Computed values

vdW-DF-cx gives Na3Sr3La3O2F16 (No. 1) (two solute atoms far from each other) a total magnetic moment per cell of 2 μB and a max. atomic spin moment m_s of 0.858 μB.
LDA predicts that neutral Mg_Cl (next to 2 Mg and 1 Mn) in a sheet of magnesium manganese chloride Mg2MnCl6 (27-atom supercell) has a total magnetic moment per cell of 14 μB and a max. atomic spin moment m_s of 4.243 μB.
PBEsol predicts that neutral Ga_Ni in intermetallic UNiGa5 (No. 123) (28-atom supercell) (remark: not the ground state; doubtful) has a total magnetic moment per cell of 6.391 μB.
PBEsol gives Sc_Ca in calcium oxide (CaO) (12.5% Sc doping) (remark: doubtful) a total magnetic moment per cell of 0.166 μB and a max. atomic spin moment m_s of 0.041 μB.
PBEsol predicts that neutral Vac_Rb (12-fold site) in ordered Rb1.5Na0.5BeF4 (No. 164) (28-atom supercell) has a total magnetic moment per cell of 1 μB and a max. atomic spin moment m_s of 0.175 μB.
HSE06+SOC predicts that Ti substituting for Ga in wurtzite GaP (P63mc) (1 in 18) has a total magnetic moment per cell of 1 μB, a max. atomic spin moment m_s of 0.806 μB and a maximum absolute local orbital moment of 0.031 μB.
PBEsol gives neutral Vac_Ga in indium gallium aluminum arsenide InGaAl4As6 (No. 156) (48-atom supercell) (remark: doubtful: the moment doesn't fit the electron count, so bands are partly filled on this k-mesh) a total magnetic moment per cell of 0.803 μB and a max. atomic spin moment m_s of 0.132 μB.
r2SCAN gives Co_V (next to 6 N) in Zr4V2C3N3 (No. 156) (1 in every 6 substituted) (remark: doubtful) a total magnetic moment per cell of 5.375 μB.